Calculated properties

gas-phase ion-pair formation e⁻ + 4-ClC6H4NH2 → C6H4Cl⁺ (SMILES Clc1cc[c]cc1) + NH2⁻ + e⁻, parent molecule: 4-chloroaniline by r²SCAN-D4//ωB97X-D3(BJ) (remark: not checked against measurements) -> thermochemical threshold E_th(0 K) 12.20 eV
ionizing collision of an electron with a free HfCl₄ molecule producing HfCl₃ + Cl⁺ + 2e by B2GP-PLYP-D3(BJ)//ωB97X-D3(BJ) (remark: not checked against measurements) -> thermochemical threshold E_th(0 K) 18.14 eV
gas-phase dissociative electron attachment e⁻ + GaMe3(NH3) → GaMe3⁻ + NH3 by CCSD(T)//ωB97X-D3(BJ) (remark: not checked against measurements) -> thermochemical threshold E_th(0 K) 0.81 eV
dissociative electron capture by gaseous C₂H₅ to give CH₃CH + H⁻, parent molecule: ethyl radical by PBE0-D3(BJ)//ωB97X-D3(BJ) (remark: not checked against measurements; a ground state's spin is unsure) -> thermochemical threshold E_th(0 K) 3.90 eV
gas-phase dissociative ionization e⁻ + GeCl4(NHMe2) → GeCl4⁺ + HNMe2 + 2 e⁻ by r²SCAN-D4//ωB97X-D3(BJ) (remark: not checked against measurements) -> thermochemical threshold E_th(0 K) 11.43 eV
gas-phase ion-pair formation e⁻ + GaCl2(OSiMe3) → GaCl2⁻ + OSiMe3⁺ (rearranged) + e⁻ by ωB97M-V//ωB97X-D3(BJ) (remark: not checked against measurements) -> thermochemical threshold E_th(0 K) 7.24 eV
gas-phase dissociative ionization e⁻ + GaMeI2 → GaMeI⁺ + I + 2 e⁻ by ωB97M-V//ωB97X-D3(BJ) (remark: not checked against measurements) -> thermochemical threshold E_th(0 K) 9.70 eV
gas-phase dissociative electron attachment e⁻ + RhCp(CO)(NCMe) → RhCp(CO)⁻ + MeCN, NCMe: acetonitrile by PBE0-D3(BJ)//ωB97X-D3(BJ) (remark: not checked against measurements) -> thermochemical threshold E_th(0 K) -0.10 eV
gas-phase Cu(CO)₂⁺ production via e⁻ + Cu(CO)₃ → Cu(CO)₂⁺ + CO + 2e⁻ by PBE0-D3(BJ)//ωB97X-D3(BJ) (remark: not checked against measurements) -> thermochemical threshold E_th(0 K) 7.23 eV
the gas-phase dissociative electron attachment e⁻ + n-Si4H10 → Si2H5⁻ + Si2H5, parent molecule: tetrasilane by r²SCAN-D4//ωB97X-D3(BJ) (remark: not checked against measurements) -> thermochemical threshold E_th(0 K) 1.21 eV
gas-phase dissociative ionization e⁻ + SbH2Me → SbH2⁺ + CH3 + 2 e⁻ by CCSD(T)//ωB97X-D3(BJ) (remark: not checked against measurements) -> thermochemical threshold E_th(0 K) 10.95 eV
IrI(CO)₂⁻ formation through loss of neutral CO in DEA to gaseous IrI(CO)₃ by CCSD(T)//ωB97X-D3(BJ) (remark: not checked against measurements) -> thermochemical threshold E_th(0 K) -0.73 eV
the gas-phase dissociative ionization e⁻ + SbH2Me → SbHMe + H⁺ + 2 e⁻ by CCSD(T)//ωB97X-D3(BJ) (remark: not checked against measurements) -> thermochemical threshold E_th(0 K) 16.39 eV
the gas-phase dissociative electron attachment e⁻ + Te(OMe)2 → Te(OMe) + OCH3⁻ by CCSD(T)//ωB97X-D3(BJ) (remark: not checked against measurements) -> thermochemical threshold E_th(0 K) 0.91 eV
the gas-phase ion-pair formation e⁻ + GaCl3(py) → GaCl2(py)⁺ + Cl⁻ + e⁻, py: pyridine by PBE0-D3(BJ)//ωB97X-D3(BJ) (remark: not checked against measurements) -> thermochemical threshold E_th(0 K) 6.96 eV
ionizing collision of an electron with a free SiHBrI molecule producing SiHBr + I⁺ + 2e by ωB97M-V//ωB97X-D3(BJ) (remark: not checked against measurements) -> thermochemical threshold E_th(0 K) 12.03 eV
gas-phase dissociative ionization e⁻ + MoCl(OEt) → MoCl + OEt⁺ (rearranged) + 2 e⁻ by ωB97M-V//ωB97X-D3(BJ) (remark: not checked against measurements) -> thermochemical threshold E_th(0 K) 9.78 eV
gas-phase dissociative ionization e⁻ + SiF2(OMe) → SiF(OMe) + F⁺ + 2 e⁻ by r²SCAN-D4//ωB97X-D3(BJ) (remark: not checked against measurements) -> thermochemical threshold E_th(0 K) 22.28 eV
the gas-phase dissociative ionization e⁻ + Rh(acac)(C2H4)2 → Rh(C2H4)2⁺ + acac + 2 e⁻, acac: acetylacetonato by B2GP-PLYP-D3(BJ)//ωB97X-D3(BJ) (remark: not checked against measurements; a ground state's spin is unsure) -> thermochemical threshold E_th(0 K) 10.81 eV
the gas-phase ion-pair formation e⁻ + GeMe3(OSiMe3) → GeMe3⁺ + OSiMe3⁻ + e⁻ by B2GP-PLYP-D3(BJ)//ωB97X-D3(BJ) (remark: not checked against measurements) -> thermochemical threshold E_th(0 K) 8.20 eV
electron attachment to an isolated IrF(NH₂) molecule with dissociation into neutral IrF and the NH₂⁻ anion by ωB97M-V//ωB97X-D3(BJ) (remark: not checked against measurements; includes a large, rough spin-orbit shift; a ground state's spin is unsure) -> thermochemical threshold E_th(0 K) 2.95 eV
gas-phase dissociative electron attachment e⁻ + NMe2 → NMe + CH3⁻, parent molecule: dimethylaminyl radical by r²SCAN-D4//ωB97X-D3(BJ) (remark: not checked against measurements) -> thermochemical threshold E_th(0 K) 3.00 eV
electron-impact ion-pair formation from gas-phase MoOClBr giving MoOCl⁺ and Br⁻ by ωB97M-V//ωB97X-D3(BJ) (remark: not checked against measurements) -> thermochemical threshold E_th(0 K) 8.74 eV
dissociative attachment process e + NbCl₃ → Cl + NbCl₂⁻ in the gas phase by CCSD(T)//ωB97X-D3(BJ) (remark: not checked against measurements; a ground state's spin is unsure) -> thermochemical threshold E_th(0 K) 2.88 eV